With DFT-LDA, we obtain for hexagonal HfMoN₂ (space group P6̄m2) (P = 12 GPa) a near-Fermi-level density of states (DOS, window half-width ≈ 0.2 eV) of 0.357 states/eV per atom. With HISS, we obtain for cubic Ba₄Co (space group Pm3̄m) a near-Fermi-level density of states (DOS, window half-width ≈ 0.2 eV) of 0.734 states/eV per atom, a G_VRH of 9.06 GPa, a Young's modulus E in the Hill approximation of 22.23 GPa, a C11 of 22.40 GPa, a C12 of 9.15 GPa and a C44 of 11.17 GPa. Calculations on monoclinic Mo₃Ti₄ (space group Cm) with GGA-PBEsol yield a near-Fermi-level density of states (DOS, window half-width ≈ 0.2 eV) of 1.178 states/eV per atom. With DFT-LDA, we obtain for rhombohedral Se₄SnTeZn₄ (space group R3m) a near-Fermi-level density of states (DOS, window half-width ≈ 0.2 eV) of 0.126 states/eV per atom. With HSE, we obtain for monoclinic GaLiRhZn (space group Pm) (under uniaxial strain of +2.25% in the [001] direction) a near-Fermi-level density of states (DOS, window half-width ≈ 0.2 eV) of 0.207 states/eV per atom. With HSE, we obtain for PbHgSe2 (space group Amm2) (at 4 GPa) a near-Fermi-level density of states (DOS, window half-width ≈ 0.2 eV) of 0.156 states/eV per atom and a mean Fermi speed of 6.358 10⁵ m/s. Calculations on orthorhombic AuNiPd₄Sn₂ (space group Amm2) with GGA-PBEsol yield a near-Fermi-level density of states (DOS, window half-width ≈ 0.2 eV) of 0.441 states/eV per atom. Calculations on monoclinic MnNi₂ (space group C2/m) with GGA-PBEsol yield a near-Fermi-level density of states (DOS, window half-width ≈ 0.2 eV) of 1.280 states/eV per atom, a spin polarisation near the Fermi level of 15.49 % and a largest single-site spin moment (m_max) of 2.938 Bohr magnetons. With vdW-DF3-opt1, we obtain for monoclinic MoReSe₆Ti (space group Cm) (-1.2% biaxial strain parallel to (010)) a near-Fermi-level density of states (DOS, window half-width ≈ 0.2 eV) of 0.257 states/eV per atom. Calculations on CaNi2As2 (space group P4/nmm) with GGA-PBEsol (remark: doubtful) yield a near-Fermi-level density of states (DOS, window half-width ≈ 0.2 eV) of 0.601 states/eV per atom. With DFT-LDA, we obtain for Ru3Ni5 (space group Cmmm) a near-Fermi-level density of states (DOS, window half-width ≈ 0.2 eV) of 1.627 states/eV per atom. With OFR2, we obtain for orthorhombic Cr₅Ta₃ (space group Cmmm) (under uniaxial strain of +1.5% in the [010] direction) a near-Fermi-level density of states (DOS, window half-width ≈ 0.2 eV) of 0.703 states/eV per atom, a total energy per atom referenced to zero strain of 1.904 meV atom⁻¹ and a uniaxial stress σ (positive in tension) of 2.952 GPa. With GGA-PBEsol, we obtain for tetragonal AgNiTi₄ (space group P4/mmm) (-2% biaxial strain parallel to (110)) a near-Fermi-level density of states (DOS, window half-width ≈ 0.2 eV) of 0.642 states/eV per atom, a total energy per atom referenced to zero strain of 6.679 meV atom⁻¹ and a direction-averaged in-plane stress σ_ip (positive for tension) of -3.752 GPa. With r²SCAN, we obtain for cubic CuLaO₃ (space group Pm3̄m) a near-Fermi-level density of states (DOS, window half-width ≈ 0.2 eV) of 0.219 states/eV per atom. Calculations on trigonal AlLaO₆Pt (space group P312) (-3% biaxial strain parallel to (101̄0)) with BLYP yield a near-Fermi-level density of states (DOS, window half-width ≈ 0.2 eV) of 0.892 states/eV per atom, a total energy per atom referenced to zero strain of 14.57 meV atom⁻¹ and a direction-averaged in-plane stress σ_ip (positive for tension) of -5.693 GPa. With GGA-PBEsol, we obtain for orthorhombic AgGa₂Zn (space group Cmcm) a near-Fermi-level density of states (DOS, window half-width ≈ 0.2 eV) of 0.274 states/eV per atom.